Calculations on the gas-phase reaction PbI2 → PbI + I with a collision-limit estimate on PBE0-D3(BJ) (remark: not checked against measurements; spin-orbit coupling is treated only roughly) yield a log10 of the upper-bound first-order rate constant (s⁻¹) in the high-pressure limit at 200 °C of -8.8, a log10 of the upper-bound first-order rate constant (s⁻¹) in the high-pressure limit at 300 °C of -4.6 and a log10 of the upper-bound first-order rate constant (s⁻¹) in the high-pressure limit at 400 °C of -1.6.
Calculations on the gas-phase reaction WF6(PMe3) → WF6 + PMe3 with a collision-limit estimate on PBE0-D3(BJ) (remark: not checked against measurements) yield a log10 of the upper-bound first-order rate constant (s⁻¹) in the high-pressure limit at 200 °C of 10.4, a log10 of the upper-bound first-order rate constant (s⁻¹) in the high-pressure limit at 300 °C of 11.7 and a log10 of the upper-bound first-order rate constant (s⁻¹) in the high-pressure limit at 400 °C of 12.5.
Calculations on the gas-phase reaction Ti(NMe2)3(NSi2H6) → Ti(NMe2)3 + NSi2H6 (NSi2H6: disilylamido) with a collision-limit estimate on CCSD(T)//PBE0-D3(BJ) (remark: not checked against measurements) yield a log10 of the upper-bound first-order rate constant (s⁻¹) in the high-pressure limit at 200 °C of -29.6, a log10 of the upper-bound first-order rate constant (s⁻¹) in the high-pressure limit at 300 °C of -21.0 and a log10 of the upper-bound first-order rate constant (s⁻¹) in the high-pressure limit at 400 °C of -15.0.
With a collision-limit estimate on CCSD(T)//PBE0-D3(BJ), we obtain for the gas-phase reaction AlMe2Et → AlMeEt + Me (remark: not checked against measurements) a log10 of the upper-bound first-order rate constant (s⁻¹) in the high-pressure limit at 200 °C of -20.6, a log10 of the upper-bound first-order rate constant (s⁻¹) in the high-pressure limit at 300 °C of -14.0 and a log10 of the upper-bound first-order rate constant (s⁻¹) in the high-pressure limit at 400 °C of -9.3.